Calculated properties

monoclinic Y$_4$SiAsS$_2$ (#10), Sn dopant on a Si site, 1 of 4 replaced
functional: HSE06
density of states N(E) averaged over approximately E$_F$ ± 0.4 eV: 0.192 states/eV per atom